Task: estimate the hybrid DFT (HSE06) result for monoclinic NaBa2La2AsS4 (No. 12) (carriers: holes).
Answer: hole mass mh along the lowest-mass direction with the HSE06 hybrid functional 0.48 m0, maximum effective mass of holes over all directions with the HSE06 hybrid functional 8.42 m0, assured valence-band density of states effective mass at the HSE06 level 1.70 m0, hole Fermi surface complexity factor (HSE06) 1.9, assured hole complexity factor calculated with the HSE06 hybrid functional 1.8 and HSE06 minimum direct VB1–VB2 splitting near the VBM 0.59 eV

Task: estimate the hybrid DFT (HSE06) result for Si16BC14N (Pmm2) (carriers: holes).
Answer: hole mass mh along the lowest-mass direction with the HSE06 hybrid functional 0.25 m0, assured valence-band density of states effective mass at the HSE06 level 1.51 m0, hole Fermi surface complexity factor (HSE06) 6.9, assured hole complexity factor calculated with the HSE06 hybrid functional 4.1 and HSE06 minimum direct VB1–VB2 splitting near the VBM 0.38 eV

Q: What does hybrid DFT (HSE06) give for Sr6PbFe4O10Cl6 (P4/mmm) (carriers: holes) (remark: without spin-orbit coupling)?
A: The hole mass mh along the lowest-mass direction with the HSE06 hybrid functional is 0.19 m0, the assured valence-band density of states effective mass at the HSE06 level is 0.59 m0, the hole Fermi surface complexity factor (HSE06) is 3.1, the assured hole complexity factor calculated with the HSE06 hybrid functional is 3.1 and the HSE06 minimum direct VB1–VB2 splitting near the VBM is 1.56 eV.

Q: What does hybrid DFT (HSE06) give for SnGe2I6 (R-3) (carriers: holes)?
A: The hole mass mh along the lowest-mass direction with the HSE06 hybrid functional is 1.15 m0, the maximum effective mass of holes over all directions with the HSE06 hybrid functional is 1.31 m0, the m*_DOS,h (HSE06) is 3.90 m0, the assured valence-band density of states effective mass at the HSE06 level is 3.90 m0, the hole Fermi surface complexity factor (HSE06) is 5.9 and the assured hole complexity factor calculated with the HSE06 hybrid functional is 5.9.

Q: What does hybrid DFT (HSE06) give for Pb4MnTi3O12 (I4mm) (carriers: holes) (remark: without spin-orbit coupling)?
A: The hole mass mh along the lowest-mass direction with the HSE06 hybrid functional is 0.42 m0, the maximum effective mass of holes over all directions with the HSE06 hybrid functional is 1.01 m0, the m*_DOS,h (HSE06) is 0.59 m0, the assured valence-band density of states effective mass at the HSE06 level is 0.59 m0, the hole Fermi surface complexity factor (HSE06) is 1.2 and the assured hole complexity factor calculated with the HSE06 hybrid functional is 1.2.

Q: What does hybrid DFT (HSE06) give for WMoS8 (Amm2) (carriers: holes)?
A: The hole mass mh along the lowest-mass direction with the HSE06 hybrid functional is 0.70 m0, the assured valence-band density of states effective mass at the HSE06 level is 1.36 m0, the hole Fermi surface complexity factor (HSE06) is 1.3, the assured hole complexity factor calculated with the HSE06 hybrid functional is 1.3 and the HSE06 minimum direct VB1–VB2 splitting near the VBM is 0.03 eV.

Task: estimate the hybrid DFT (HSE06) result for Ag3Cr7O12 (P63/mcm) (carriers: holes) (remark: without spin-orbit coupling).
Answer: hole mass mh along the lowest-mass direction with the HSE06 hybrid functional 5.94 m0, assured valence-band density of states effective mass at the HSE06 level 10.92 m0, hole Fermi surface complexity factor (HSE06) 2.8, assured hole complexity factor calculated with the HSE06 hybrid functional 1.5 and HSE06 minimum direct VB1–VB2 splitting near the VBM 0.00 eV

Task: estimate the hybrid DFT (HSE06) result for monoclinic PbSn3O8 (No. 3) (carriers: both).
Answer: hole mass mh along the lowest-mass direction with the HSE06 hybrid functional 2.21 m0, maximum effective mass of holes over all directions with the HSE06 hybrid functional 10.21 m0, assured valence-band density of states effective mass at the HSE06 level 2.78 m0, hole Fermi surface complexity factor (HSE06) 2.2, assured hole complexity factor calculated with the HSE06 hybrid functional 1.0 and HSE06 minimum direct VB1–VB2 splitting near the VBM 0.01 eV

Q: What does hybrid DFT (HSE06) give for rhombohedral As2Se3 (No. 166) (carriers: holes)?
A: The hole mass mh along the lowest-mass direction with the HSE06 hybrid functional is 0.35 m0, the maximum effective mass of holes over all directions with the HSE06 hybrid functional is 0.37 m0, the assured valence-band density of states effective mass at the HSE06 level is 0.54 m0, the hole Fermi surface complexity factor (HSE06) is 6.6, the assured hole complexity factor calculated with the HSE06 hybrid functional is 1.2 and the HSE06 minimum direct VB1–VB2 splitting near the VBM is 0.34 eV.

Q: What does hybrid DFT (HSE06) give for trigonal Ba4In8AsP7 (No. 156) (carriers: holes)?
A: The hole mass mh along the lowest-mass direction with the HSE06 hybrid functional is 0.07 m0, the maximum effective mass of holes over all directions with the HSE06 hybrid functional is 0.43 m0, the assured valence-band density of states effective mass at the HSE06 level is 0.22 m0, the hole Fermi surface complexity factor (HSE06) is 1.6, the assured hole complexity factor calculated with the HSE06 hybrid functional is 1.6 and the HSE06 minimum direct VB1–VB2 splitting near the VBM is 0.50 eV.

Task: estimate the hybrid DFT (HSE06) result for Ge3SiS8 (C2) (carriers: holes).
Answer: hole mass mh along the lowest-mass direction with the HSE06 hybrid functional 0.74 m0, assured valence-band density of states effective mass at the HSE06 level 1.73 m0, hole Fermi surface complexity factor (HSE06) 1.9, assured hole complexity factor calculated with the HSE06 hybrid functional 1.9 and HSE06 minimum direct VB1–VB2 splitting near the VBM 0.10 eV

Task: estimate the hybrid DFT (HSE06) result for ZnSiAs2 (I212121) (carriers: holes).
Answer: hole mass mh along the lowest-mass direction with the HSE06 hybrid functional 0.36 m0, maximum effective mass of holes over all directions with the HSE06 hybrid functional 0.49 m0, assured valence-band density of states effective mass at the HSE06 level 0.38 m0, hole Fermi surface complexity factor (HSE06) 0.9, assured hole complexity factor calculated with the HSE06 hybrid functional 0.9 and HSE06 minimum direct VB1–VB2 splitting near the VBM 0.05 eV

Task: estimate the hybrid DFT (HSE06) result for tetragonal LiGa3Sb2S2 (No. 115) (carriers: holes).
Answer: hole mass mh along the lowest-mass direction with the HSE06 hybrid functional 0.20 m0, maximum effective mass of holes over all directions with the HSE06 hybrid functional 2.33 m0, assured valence-band density of states effective mass at the HSE06 level 0.33 m0, hole Fermi surface complexity factor (HSE06) 1.3, assured hole complexity factor calculated with the HSE06 hybrid functional 1.3 and HSE06 minimum direct VB1–VB2 splitting near the VBM 0.31 eV

Task: estimate the hybrid DFT (HSE06) result for cubic CsGeCl3 (No. 217) (carriers: holes).
Answer: hole mass mh along the lowest-mass direction with the HSE06 hybrid functional 0.22 m0, maximum effective mass of holes over all directions with the HSE06 hybrid functional 0.22 m0, assured valence-band density of states effective mass at the HSE06 level 0.21 m0, hole Fermi surface complexity factor (HSE06) 0.9, assured hole complexity factor calculated with the HSE06 hybrid functional 0.9 and HSE06 minimum direct VB1–VB2 splitting near the VBM 2.05 eV

Q: What does hybrid DFT (HSE06) give for tetragonal Cs5Ag2PO4 (No. 111) (carriers: holes)?
A: The hole mass mh along the lowest-mass direction with the HSE06 hybrid functional is 0.62 m0, the maximum effective mass of holes over all directions with the HSE06 hybrid functional is 1.97 m0, the assured valence-band density of states effective mass at the HSE06 level is 0.76 m0, the hole Fermi surface complexity factor (HSE06) is 0.9, the assured hole complexity factor calculated with the HSE06 hybrid functional is 0.9 and the HSE06 minimum direct VB1–VB2 splitting near the VBM is 1.97 eV.

Task: estimate the hybrid DFT (HSE06) result for orthorhombic AuVO3 (No. 74) (carriers: holes).
Answer: hole mass mh along the lowest-mass direction with the HSE06 hybrid functional 0.31 m0, assured valence-band density of states effective mass at the HSE06 level 2.09 m0, hole Fermi surface complexity factor (HSE06) 4.8, assured hole complexity factor calculated with the HSE06 hybrid functional 4.8 and HSE06 minimum direct VB1–VB2 splitting near the VBM 1.62 eV

Task: estimate the hybrid DFT (HSE06) result for chalcopyrite CdSiAs2 (carriers: holes).
Answer: hole mass mh along the lowest-mass direction with the HSE06 hybrid functional 0.18 m0, maximum effective mass of holes over all directions with the HSE06 hybrid functional 0.43 m0, assured valence-band density of states effective mass at the HSE06 level 0.29 m0, hole Fermi surface complexity factor (HSE06) 1.0, assured hole complexity factor calculated with the HSE06 hybrid functional 1.0 and HSE06 minimum direct VB1–VB2 splitting near the VBM 0.21 eV